First-principles data

formula  space group  case  method  remark  result
InSb (indium monoantimonide)  -  +2.4% [001] uniaxial strain, lateral dimensions fixed  BEEF-vdW  -  strain energy 3.213 meV atom⁻¹; σ (uniaxial, tension positive) 1.149 GPa
rhombohedral MgCdPd3Si  R3m  uniaxially strained by -0.8% along [1-100]  HSE06  -  D(E) averaged from about 0.2 eV below to about 0.2 eV above EF 0.141 states/eV per atom; strain energy 0.479 meV atom⁻¹; σ (uniaxial, tension positive) -1.201 GPa
orthorhombic Sn3Ge3Si2  Pmm2  -  PET-OMat-S (machine-learned potential)  -  Debye temperature from elastic wave velocities 279.3 K
tetragonal HfV2O4  I4_1/amd  -  HSE06  -  average volume per atom 10.4 Å^3/atom
tetragonal Ca2OTe  I-42d  -  r2SCAN  without LO-TO splitting  highest optical phonon frequency at Γ 427 cm⁻¹
tetragonal PtCuNi2  P4/mmm  -  MACE-MPA-0 (machine-learned potential)  -  highest zone-center phonon frequency of the computed cell 258.1 cm⁻¹; mixing energy relative to PtNi3 and PtCu3 in the Pm-3m structure 37.57 meV atom⁻¹
Ba3HfSnPbO9  P3m1  -  r2SCAN  -  me* 0.28 m_0
trigonal Nb2Ru4Mo3  P-3m1  -  PET-OMAD-S (machine-learned potential)  -  lowest zone-center optical phonon frequency (negative if imaginary) 64.76 cm⁻¹
FeB2  P63/mmc  -  PBEsol  -  lowest zone-center optical phonon frequency (negative if imaginary) 272.6 cm⁻¹
rhombohedral HgZn4STe4  R3m  uniaxially strained by +1% along [1-100]  r2SCAN  -  mean transverse strain ε_trans -0.294 %
rhombohedral Ti2CO  R3m  -  MACE-MPA-0 (machine-learned potential)  -  K0 186 GPa
hexagonal CdWN2  P6_3mc  -  BEEF-vdW  -  formation energy -0.02 eV per atom